{"compound": "isolated Pd(ads) at step B (triangular microfacet) of Cu(111)", "method": "RPBE", "adsorption energy difference between the foot of the step and the terrace (step minus terrace, negative if the step is favored) [eV]": -0.658}
{"compound": "AlCl3* + CuI* → AlCl3I* + Cu* step on the (001) facet of the η2 phase of CuAl with Al/Cu termination, Miller indices referred to axes b < c < a", "method": "rev-vdW-DF2", "remark": "this method puts whole depositions too far uphill", "ΔE_rxn (species adsorbed separately) [eV]": 0.64}
{"compound": "β-Si3N4(0001) bearing 6.0 NH2 groups and 6.0 NH groups per nm²", "system": "reaction N-SiH(NMe2)2* + NH2 → N-SiH(NH2)(NMe2)* + NMe2 (ligand's substitution by a radical; following N-H* + SiH(NMe2)3 → N-SiH(NMe2)2* + HNMe2; the grafted Si is bonded to one NH of the surface), 1.50 nm² simulation cell", "method": "HSE06-D3(BJ)//r²SCAN+rVV10 with a CCSD(T) cluster correction", "remark": "not checked against measurements", "E_rxn (separated products vs. separated reactants) [eV]": -0.49, "E(adsorbed products) − E(separated reactants), before desorption [eV]": -0.88, "energy of desorption of the gaseous product [eV]": 0.40}
{"compound": "a-InGaO (In:Ga = 2:1)", "system": "O atom (bonded to 2 In and 2 Ga at 1.91 to 2.30 Å), no defects, quench #8", "method": "r²SCAN with semicore states", "remark": "such values missed their lab check; a learned potential made the glass", "¹⁷O quadrupole coupling constant (C_Q) [MHz]": 3.34}